First-principles data

PBE predicts that the (010) surface plane of ordered CdS0.75Se0.25 (Cm) (8.5 Å film) has a surface energy of 0.28 J/m2.
PBEsol gives the (110) surface plane of ScZrGa2 (Pmmm) (7.2 Å film) a surface energy of 1.44 J/m2.
PBEsol predicts that the (100) surface plane of MnGaGe (P4/nmm) (9.9 Å film) (remark: doubtful: it includes the strain energy of another functional's geometry) has a surface energy of 1.39 J/m2.
RPBE predicts that the (001) surface plane of karrooite (MgTi2O5) (10.1 Å film) (remark: doubtful: it includes the strain energy of another functional's geometry) has a surface energy of 0.93 J/m2.
r2SCAN predicts that the (11-20) surface plane of TlBi2 (P6/mmm) (5.8 Å film) (remark: doubtful: it includes the strain energy of another functional's geometry) has a surface energy of 0.18 J/m2.
r2SCAN predicts that the (10-11) surface plane of Cu2Al3 (P-3m1) (8.8 Å film) (remark: doubtful: it includes the strain energy of another functional's geometry) has a surface energy of 1.16 J/m2.
LDA predicts that the (0001) surface plane of hexagonal Na3Bi (P6_3/mmc) (8.4 Å film) (remark: doubtful: it includes the strain energy of another functional's geometry) has a surface energy of 0.43 J/m2.
PBE predicts that the (110) surface plane of HfTiNi2Sn2 (Pmn2_1) (7.6 Å film) has a surface energy of 1.98 J/m2.
r2SCAN predicts that the (001) surface plane of NaBH4 (P4_2/nmc) (14.5 Å film) (remark: doubtful: it includes the strain energy of another functional's geometry) has a surface energy of 0.19 J/m2.
PET-OMat-S (machine-learned potential) predicts that the (010) surface of CoNiRu (Imm2) (8.8 Å film) has a surface energy of 2.62 J/m2.
PBEsol predicts that the (100) surface plane of PdSeS (Pca2_1) (5.7 Å film) has a surface energy of 0.80 J/m2.
r2SCAN gives the (100) surface plane of Ti2PtPdSi2 (Pmn2_1) (3.8 Å film) a surface energy of 2.14 J/m2.
PET-OMat-S (machine-learned potential) predicts that the (11-20) surface plane of InGaSbBi (R3m) (9.1 Å film) has a surface energy of 0.27 J/m2.
SevenNet-0 (machine-learned potential) gives the (0001) surface plane of TiTa2 (P-3m1) (14.1 Å film) a surface energy of 2.65 J/m2.
r2SCAN predicts that the (100) surface of Ti2Mo2CN (I-4m2) (8.5 Å film) has a surface energy of 2.01 J/m2.
PBEsol predicts that the (001) surface plane of monoclinic HfO2 (10.3 Å film) has a surface energy of 1.68 J/m2.